Computed values

CoAgAl2 (space group P4/mmm, no. 123) by DFT (r2SCAN) => near-Fermi-level density of states (DOS, window half-width ≈ 0.2 eV) 0.222 states/eV per atom, average v_F 8.460 10⁵ m/s, spin polarization near the Fermi level 17.16 %, largest on-site spin moment 0.754 μB
CoN (space group F-43m), (110) surface, 6.0 Å film by DFT (PBE) => near-Fermi-level density of states (DOS, window half-width ≈ 0.2 eV) 0.777 states/eV per atom
zirconium ditelluride (space group P-3m1, no. 164), two-dimensional (2D) nanosheet, 5L by DFT (LDA) => near-Fermi-level density of states (DOS, window half-width ≈ 0.2 eV) 0.329 states/eV per atom
LaPtGe (space group I41md, no. 109), (110) facet, t_film = 6.1 Å by DFT (PBEsol) => near-Fermi-level density of states (DOS, window half-width ≈ 0.2 eV) 0.708 states/eV per atom
LaC2, (001) film, about 13 Å thick, with Si for the outermost C by DFT (PBEsol) => near-Fermi-level density of states (DOS, window half-width ≈ 0.2 eV) 0.376 states/eV per atom
ruthenium, thin film exposing the (001) face, ca. 10 Å thick, outermost ruthenium exchanged for copper by DFT (PBEsol) => near-Fermi-level density of states (DOS, window half-width ≈ 0.2 eV) 1.359 states/eV per atom
Ti2VN3 (space group I4/mmm, no. 139), (001) facet, t_film = 6.3 Å by DFT (PBEsol) => near-Fermi-level density of states (DOS, window half-width ≈ 0.2 eV) 0.524 states/eV per atom
CrMnAs2 (space group Pmc21, no. 26), (010) facet, t_film = 12.2 Å by DFT (PBEsol) => near-Fermi-level density of states (DOS, window half-width ≈ 0.2 eV) 0.701 states/eV per atom, spin polarization near the Fermi level -0.52 %
tetrapalladium sulfide (space group P-421c, no. 114), (100) facet, t_film = 7.7 Å by DFT (PBEsol) => near-Fermi-level density of states (DOS, window half-width ≈ 0.2 eV) 0.649 states/eV per atom
Ta2Nb2Mo2C3 (space group C2/m, no. 12), (001) facet, t_film = 14.0 Å by DFT (PBE) => near-Fermi-level density of states (DOS, window half-width ≈ 0.2 eV) 0.510 states/eV per atom
ZnSb2 (space group Pa-3, no. 205), (001) facet, t_film = 9.8 Å by r²SCAN+D4 => near-Fermi-level density of states (DOS, window half-width ≈ 0.2 eV) 0.348 states/eV per atom
CoPd (space group Pmmm, no. 47) by optB88-vdW => near-Fermi-level density of states (DOS, window half-width ≈ 0.2 eV) 0.942 states/eV per atom, spin polarization near the Fermi level -65.52 %, largest on-site spin moment 1.815 μB; vs lab value: CoPd (phase not stated): ordered moment = 2 μB (for Co, neutron diffraction)
TaNbC (space group P3m1), (11-20) surface, 6.3 Å film by DFT (PBE) => near-Fermi-level density of states (DOS, window half-width ≈ 0.2 eV) 0.945 states/eV per atom
tellurium, thin film exposing the (100) face, ca. 11 Å thick, outermost tellurium exchanged for sulfur by r²SCAN+D3(BJ)+SOC => near-Fermi-level density of states (DOS, window half-width ≈ 0.2 eV) 0.608 states/eV per atom
HfNbO4 (space group I41/a, no. 88), (001) facet, t_film = 10.4 Å by DFT (r2SCAN) => near-Fermi-level density of states (DOS, window half-width ≈ 0.2 eV) 0.543 states/eV per atom
VMoNi4 (space group C2/m) by DFT (PBE) => near-Fermi-level density of states (DOS, window half-width ≈ 0.2 eV) 0.796 states/eV per atom
MgHg2, thin film exposing the (001) face, ≈14-Å-thick layer, indices in the ordered crystal's lattice basis by DFT (r2SCAN) => near-Fermi-level density of states (DOS, window half-width ≈ 0.2 eV) 0.368 states/eV per atom
Cu3Au-type Pt3Zn by DFT (r2SCAN) => near-Fermi-level density of states (DOS, window half-width ≈ 0.2 eV) 0.784 states/eV per atom, average v_F 4.846 10⁵ m/s
orthorhombic lanthanum titanium trioxide (space group Pnma, no. 62), (001) facet, t_film = 8.3 Å by DFT (PBE) => near-Fermi-level density of states (DOS, window half-width ≈ 0.2 eV) 0.462 states/eV per atom
MgAl2 (space group P-3m1, no. 164), (10-11) facet, t_film = 10.1 Å by BLYP => near-Fermi-level density of states (DOS, window half-width ≈ 0.2 eV) 0.451 states/eV per atom
Cu (space group Fm-3m), (001) surface, 10.9 Å film by DFT (PBEsol) => near-Fermi-level density of states (DOS, window half-width ≈ 0.2 eV) 0.337 states/eV per atom
nickel monoaluminide, thin film exposing the (11-20) face, ≈8-Å-thick layer, film plane {110} in the underlying cubic frame by DFT (r2SCAN) => near-Fermi-level density of states (DOS, window half-width ≈ 0.2 eV) 0.549 states/eV per atom
AgFeAs (space group P4/nmm, no. 129) by DFT (PBE) (remark: doubtful) => near-Fermi-level density of states (DOS, window half-width ≈ 0.2 eV) 0.449 states/eV per atom
AuInSn (space group P3m1, no. 156), (11-20) facet, t_film = 7.5 Å by DFT (PBE) => near-Fermi-level density of states (DOS, window half-width ≈ 0.2 eV) 0.359 states/eV per atom
Ni2GeSi, thin film exposing the (001) face, around 12 Å in thickness, indices relative to the ordered structure's axes, outermost Ge exchanged for Ti by DFT (PBEsol) => near-Fermi-level density of states (DOS, window half-width ≈ 0.2 eV) 0.663 states/eV per atom
VNbS4 (space group Pm, no. 6), two-dimensional (2D) nanosheet, 1-layer slab by DFT (LDA) => near-Fermi-level density of states (DOS, window half-width ≈ 0.2 eV) 0.858 states/eV per atom, spin polarization near the Fermi level -14.40 %, largest on-site spin moment 0.494 μB
CoCuSi2 (space group Pmn21, no. 31) by DFT (LDA) => near-Fermi-level density of states (DOS, window half-width ≈ 0.2 eV) 0.395 states/eV per atom
Sc3RuC4 (space group Immm, no. 71), (100) facet, t_film = 6.6 Å by DFT (PBEsol) => near-Fermi-level density of states (DOS, window half-width ≈ 0.2 eV) 0.697 states/eV per atom
lithium (space group Fm-3m, no. 225), (110) facet, t_film = 10.7 Å by DFT (LDA) => near-Fermi-level density of states (DOS, window half-width ≈ 0.2 eV) 0.533 states/eV per atom
HfTiSi2, thin film exposing the (010) face, around 10 Å in thickness, indices relative to the ordered structure's axes, outermost Hf exchanged for Ta by DFT (PBE) => near-Fermi-level density of states (DOS, window half-width ≈ 0.2 eV) 0.684 states/eV per atom, spin polarization near the Fermi level -7.08 %, largest on-site spin moment 0.090 μB
ZrTaC2 (space group P4/mmm, no. 123), (110) facet, t_film = 4.6 Å by DFT (LDA) => near-Fermi-level density of states (DOS, window half-width ≈ 0.2 eV) 0.311 states/eV per atom
TiGa3 (space group Pm-3m, no. 221) by DFT (r2SCAN) => near-Fermi-level density of states (DOS, window half-width ≈ 0.2 eV) 0.516 states/eV per atom, average v_F 6.154 10⁵ m/s